Calculated properties

Formula; Space group; System; Method; Remark; Result
amorphous mixed oxide of indium, gallium and zinc in the atomic proportions 3:1:1; -; "Ga atom (bonded to 4 O; 2.57 Å from the defect) at interstitial H (charge +1; as a hydroxyl; nearest metals In at 2.5 Å, Ga at 2.6 Å, In at 2.7 Å, In at 2.7 Å and In at 2.8 Å)"; HSE06 on r²SCAN geometries; "such values missed their lab check; a learned potential made the glass"; ⁷¹Ga quadrupolar coupling constant C_Q -12.7 MHz
Si₃₂P₄O₇₄ model of phosphosilicate glass with one phosphorus atom per eight silicon atoms; -; one HCl molecule, at one cell's lowest site, centred 3.03 Å from the nearest atom of the undisturbed glass, closest contact H to O 1.78 Å; r²SCAN on r²SCAN+rVV10 geometries; "not checked against measurements; the glass is a bond-switching model; for the intact gas, which may also react with the glass"; solution energy (relative to the free gas, negative if bound) -0.22 eV
clean TiN(100) surface; -; "reaction [C6H6N]* + Mo(PhEt)2 → [C6H6N]Mo(PhEt)* + PhEt (Mo(PhEt)2 = bis(ethylbenzene)molybdenum) at a full inhibitor layer of aniline (bound by aniline → C6H6N* + ½ H2; 4.5 per nm²), less one molecule per cell,, 1.78 nm² cell, gas at 10 Pa"; transition-state theory on rev-vdW-DF2//r²SCAN+rVV10; "not checked against measurements; with estimated vibrations"; "activation energy from the local Arrhenius slope for gaseous product desorption at 250 °C 0.58 eV; log10 k in s⁻¹ for the product desorption step at 250 °C 10.6"
unsupported slab model of β-Ga₂O₃(2̄01) built from 6 cation layers of the C2/m crystal; -; indexed on a 12.2 × 3.0 × 5.8 Å cell, 2×1 cell, with 4 H2O taken up on each face per 45 Å² cell; one-shot HSE06 on r²SCAN+rVV10 orbitals and geometries; "not checked against measurements; some molecules are loosely bound and turn easily; sensitive to the arrangement of H; the k-mesh can miss a band edge"; "VBM depth below the mean vacuum level of the two faces 7.98 eV; EA (average of both surfaces) 3.49 eV; computed bandgap (counting any surface states) 4.5 eV"
zinc-blende SiGe; F4̄3m; defect pair of the H interstitial and Ge-site B, an ordered alloy, in its lowest form at each charge; r2SCAN meta-GGA; not checked against measurements; "defect relaxation volume for q = 0 -9.8 Å^3; dE_f/dε for biaxial strain in the (001) plane, tension positive, q = 0 67 meV/%; strain derivative of the defect formation energy for uniaxial stress along [110] (tensile strain positive), charge state 0, minimum over defect orientations 11 meV/%; dE_f/dε for uniaxial stress ∥ [110] (ε > 0 in tension, q = 0, max. over orientations) 54 meV/%"
Sb(C₂H₃O₂)(OH)₃⁻ (aq); -; "seesaw, singlet, ligand bound by 1 carboxyl O; ligand, in any protonation state: acetate"; ωB97M-V/SMD//B3LYP-D4 with no outer waters; -; "HOMO energy level (E_HOMO) -9.118 eV; energy of the lowest unoccupied molecular orbital (which may be diffuse) 1.037 eV; gas-to-solution transfer energy (continuum solvent model) -285.7 kJ mol⁻¹; dipole moment about the center of mass 8.84 D"
amorphous InGaZnO4; -; reaction Ga-O + H2 → Ga-H + H-O of one molecule with one Ga-O bond, at one 2.11 Å bond picked as typical, with the attacked Ga bonded to 5 O, and the leaving O to 1 Zn, 2 In and 1 Ga at angles of 98°, 110° and 139° to the bond; rev-vdW-DF2 on r²SCAN+rVV10 geometries; "barely checked against measurements; a learned potential made the glass; other bonds change too; probably about 0.2 eV too low, to judge by coupled cluster on molecules; the search is unsure in glasses with a metal; reducing the cations instead may be far more favourable"; "ΔE‡ (relative to the separated gas molecule and glass) 2.20 eV; reaction barrier measured from the molecule's most stable state beside the bond 1.76 eV"
bare Mo(110) versus dried amorphous SiO2, with strained, exposed Si and 1.4 free OH per nm²; -; "initial uptake of MoCl5 after the inhibitor (dimethylamino)trimethylsilane (100 Pa; a layer with a one-molecule gap in each cell wherever it stays, which leaves dried SiO2 with none), precursor at 10 Pa"; transition-state theory on r²SCAN+rVV10 (no better than guessing on published processes); "this method missed its lab check on sticking probabilities; first steps on ideal surfaces, not a film's selectivity; one patch of a glass that a learned potential made; the slab has a lower form; this approach missed its lab check on selectivity; uptake on Mo(110) may be too high; uptake on dried SiO2 may be too high"; "log10 of the uptake rate on Mo(110) over that on dried SiO2 (250 °C) 0.0; log10 of the uptake rate on Mo(110) over that on dried SiO2 (400 °C) 0.0; log10 of the uptake rate on Mo(110) over that on dried SiO2 (550 °C) 0.0"
pristine Cu₂O(111); -; ordered monolayer of the thiol C11H24S (R-SH → RS* + H*, R = undecyl, H* on a surface anion); r²SCAN+rVV10 on rev-vdW-DF2 geometries; "not checked against measurements; a non-stoichiometric surface may be more stable; a small difference, which magnifies errors; at one density or more, the molecules pull a cation off the surface, and may etch it; at one density or more, includes a rearrangement of the surface"; ΔE per added molecule (3.23 → 4.84 molecules/nm², ΔE < 0 favorable) -2.6 eV
the reactant complex of the gas-phase reaction Hf(CH3O)(MeCp)2(CH3) + HOSiH2OSiH2OH → Hf(OSiH2OSiH2OH)(MeCp)2(CH3) + CH3OH; -; "singlet; second reactant: a molecular model of a pair of neighbouring silanols; surface modeled: silica"; r²SCAN-D4//ωB97X-D3(BJ); not checked against measurements; H − H(separated reactants) at 298 K -57.2 kJ mol⁻¹
β-Si3N4(0001) with 6.0 Si-H and 6.0 NH per nm²; -; recoil ejection of NH from the surface, kick along the outward normal to the group NH as a whole, which has 2 N-Si bonds to the surface and whose N lies 1.22 Å below the highest atom, 1.50 nm² cell at 0 K; r2SCAN meta-GGA; -; "mean length of its N-Si bonds to the surface (before the kick) 1.71 Å; N-H bond length within the group (before the kick) 1.01 Å; net Bader charge on the group before the kick -1.53 e; net Bader charge of the kicked nitrogen atom prior to recoil -1.98 e; average Bader charge on the bonded Si neighbours prior to recoil 3.03 e"
the reaction Al(hfac)Cl* → AlCl* + hfac* on Al-terminated θ-CuAl2(001); -; hfac: hexafluoroacetylacetonate; harmonic transition-state theory on r²SCAN+rVV10//rev-vdW-DF2; "the same calculation in rev-vdW-DF2 missed its lab check on barriers; DFT didn't follow the whole path"; "log10(k1/s⁻¹), forward step, T = 200 °C 3.6; log10(k1/s⁻¹), forward step, T = 300 °C 5.2; log10(k1/s⁻¹), forward step, T = 400 °C 6.4"